Ti3InC2 (P6_3/mmc, No. 194) by r2SCAN -> line resistivity at 8 nm linewidth and 300 K (square cross-section, r2SCAN with any spin-orbit coupling correction) 22.5 uOhm cm, τ_Drude (300 K, r2SCAN, SOC-corrected where applicable) 28.6 fs, Ziman resistivity ρe-ph at T = 77 K 1.28 uOhm cm, bare plasma frequency from the r2SCAN functional, after any correction for spin-orbit effects 3.47 eV, temperature coefficient of the phonon-limited resistivity at 300 K (r2SCAN, with any spin-orbit correction) 0.441 % per K, ratio of worst-direction to best-direction resistivity in r2SCAN, after any SOC correction 3.92
Pr3NiGa (Pmc2_1, No. 26), spin-orbit: if heavy by r2SCAN -> line resistivity at 8 nm linewidth and 300 K (square cross-section, r2SCAN with any spin-orbit coupling correction) 193.4 uOhm cm
Cr3Si-type V3As by r2SCAN -> line resistivity at 8 nm linewidth and 300 K (square cross-section, r2SCAN with any spin-orbit coupling correction) 99.9 uOhm cm, τ_Drude (300 K, r2SCAN, SOC-corrected where applicable) 12.6 fs, Ziman resistivity ρe-ph at T = 77 K 5.45 uOhm cm, bare plasma frequency from the r2SCAN functional, after any correction for spin-orbit effects 2.27 eV, temperature coefficient of the phonon-limited resistivity at 300 K (r2SCAN, with any spin-orbit correction) 0.409 % per K, ratio of worst-direction to best-direction resistivity in r2SCAN, after any SOC correction 1.00
Co2Al2Ge (P-3m1, No. 164) by r2SCAN -> line resistivity at 8 nm linewidth and 300 K (square cross-section, r2SCAN with any spin-orbit coupling correction) 19.0 uOhm cm, τ_Drude (300 K, r2SCAN, SOC-corrected where applicable) 18.3 fs, electrical resistivity due to phonon scattering at 77 K in the Ziman approximation, using r2SCAN with any correction for spin-orbit interaction 1.23 uOhm cm, bare plasma frequency from the r2SCAN functional, after any correction for spin-orbit effects 4.84 eV, temperature coefficient of the phonon-limited resistivity at 300 K (r2SCAN, with any spin-orbit correction) 0.389 % per K, ρ_max/ρ_min over crystal directions 1.71
YMgIn (P-62m, No. 189) by r2SCAN -> line resistivity at 8 nm linewidth and 300 K (square cross-section, r2SCAN with any spin-orbit coupling correction) 45.4 uOhm cm, τ_Drude (300 K, r2SCAN, SOC-corrected where applicable) 47.3 fs, electrical resistivity due to phonon scattering at 77 K in the Ziman approximation, using r2SCAN with any correction for spin-orbit interaction 6.37 uOhm cm, bare plasma frequency from the r2SCAN functional, after any correction for spin-orbit effects 1.69 eV, temperature coefficient of the phonon-limited resistivity at 300 K (r2SCAN, with any spin-orbit correction) 0.354 % per K, ratio of worst-direction to best-direction resistivity in r2SCAN, after any SOC correction 2.99
Ca2ZnSi (Amm2, No. 38), spin-orbit: if heavy by r2SCAN -> line resistivity at 8 nm linewidth and 300 K (square cross-section, r2SCAN with any spin-orbit coupling correction) 45.3 uOhm cm
TiNb3Al2C2 (P3m1, No. 156) by r2SCAN -> line resistivity at 8 nm linewidth and 300 K (square cross-section, r2SCAN with any spin-orbit coupling correction) 27.7 uOhm cm, electron momentum relaxation time at 300 K (Drude model) 15.07 fs, electrical resistivity due to phonon scattering at 77 K in the Ziman approximation, using r2SCAN with any correction for spin-orbit interaction 2.01 uOhm cm, intraband plasma energy at the r2SCAN level 3.60 eV, temperature coefficient of the phonon-limited resistivity at 300 K (r2SCAN, with any spin-orbit correction) 0.432 % per K, ratio of worst-direction to best-direction resistivity in r2SCAN, after any SOC correction 5.08
MoZn7 (Fm-3m, No. 225) by r2SCAN -> line resistivity at 8 nm linewidth and 300 K (square cross-section, r2SCAN with any spin-orbit coupling correction) 41.4 uOhm cm, electron momentum relaxation time at 300 K (Drude model) 14.5 fs, electrical resistivity due to phonon scattering at 77 K in the Ziman approximation, using r2SCAN with any correction for spin-orbit interaction 2.81 uOhm cm, intraband plasma energy at the r2SCAN level 4.42 eV, temperature coefficient of the phonon-limited resistivity at 300 K (r2SCAN, with any spin-orbit correction) 0.359 % per K, ratio of worst-direction to best-direction resistivity in r2SCAN, after any SOC correction 1.00
Sc2NS (P63/mmc) by r2SCAN -> line resistivity at 8 nm linewidth and 300 K (square cross-section, r2SCAN with any spin-orbit coupling correction) 27.5 uOhm cm, τ_Drude (300 K, r2SCAN, SOC-corrected where applicable) 12.3 fs, electrical resistivity due to phonon scattering at 77 K in the Ziman approximation, using r2SCAN with any correction for spin-orbit interaction 1.35 uOhm cm, bare plasma frequency from the r2SCAN functional, after any correction for spin-orbit effects 3.85 eV, temperature coefficient of the phonon-limited resistivity at 300 K 0.450 % per K, ratio of worst-direction to best-direction resistivity in r2SCAN, after any SOC correction 8.44
Sc4Rh7Ge6 (Im-3m, No. 229) by r2SCAN -> line resistivity at 8 nm linewidth and 300 K (square cross-section, r2SCAN with any spin-orbit coupling correction) 63.6 uOhm cm, τ_Drude (300 K, r2SCAN, SOC-corrected where applicable) 14.0 fs, electrical resistivity due to phonon scattering at 77 K in the Ziman approximation, using r2SCAN with any correction for spin-orbit interaction 5.84 uOhm cm, bare plasma frequency from the r2SCAN functional, after any correction for spin-orbit effects 2.89 eV, temperature coefficient of the phonon-limited resistivity at 300 K 0.368 % per K, ratio of worst-direction to best-direction resistivity in r2SCAN, after any SOC correction 1.00
LaEr2Si4 (Immm, No. 71) by r2SCAN -> line resistivity at 8 nm linewidth and 300 K (square cross-section, r2SCAN with any spin-orbit coupling correction) 31.7 uOhm cm, τ_Drude (300 K, r2SCAN, SOC-corrected where applicable) 14.4 fs, electrical resistivity due to phonon scattering at 77 K in the Ziman approximation, using r2SCAN with any correction for spin-orbit interaction 3.89 uOhm cm, intraband plasma energy at the r2SCAN level 3.30 eV, temperature coefficient of the phonon-limited resistivity at 300 K (r2SCAN, with any spin-orbit correction) 0.390 % per K, ratio of worst-direction to best-direction resistivity in r2SCAN, after any SOC correction 4.39
Y5Mg4Ru4 (I4/m, No. 87) by r2SCAN -> line resistivity at 8 nm linewidth and 300 K (square cross-section, r2SCAN with any spin-orbit coupling correction) 43.6 uOhm cm, τ_Drude (300 K, r2SCAN, SOC-corrected where applicable) 14.6 fs, electrical resistivity due to phonon scattering at 77 K in the Ziman approximation, using r2SCAN with any correction for spin-orbit interaction 8.49 uOhm cm, bare plasma frequency from the r2SCAN functional, after any correction for spin-orbit effects 2.80 eV, temperature coefficient of the phonon-limited resistivity at 300 K 0.348 % per K, ratio of worst-direction to best-direction resistivity in r2SCAN, after any SOC correction 1.75